DFT results

According to r2SCAN+rVV10, PtCs2BrCl5 (I4mm) has a first-neighbor distance r(Pt–Cl) of 2.34 angstrom, a first-neighbor distance r(Pt–Br) of 2.47 angstrom and a first-neighbor distance r(Cs–Cl) of 3.61 angstrom.
According to r²SCAN, SrPd2AuGe (P4/nmm) has a first-neighbor distance r(Pd–Ge) of 2.48 angstrom, a first-neighbor distance r(Au–Ge) of 2.51 angstrom and a first-neighbor distance r(Sr–Au) of 3.15 angstrom.
At the r2SCAN+rVV10 level, Cs2Li2BaI6 (C2/m) shows a first-neighbor distance r(Li–I) of 2.61 angstrom, a first-neighbor distance r(Ba–I) of 3.38 angstrom and a first-neighbor distance r(Cs–I) of 3.83 angstrom.
According to r²SCAN, Y3LaP4 (Cmmm) has a first-neighbor distance r(Y–P) of 2.84 angstrom and a first-neighbor distance r(La–P) of 2.94 angstrom.